At the r²SCAN level, Cs2SnBr4I2 in I4/mmm shows a volume per atom of 40.1 Å^3/atom.
At the GGA-PBEsol level, MgPtIn in F$\bar{4}$3m, #216 shows a volume per atom of 20.8 Å^3/atom.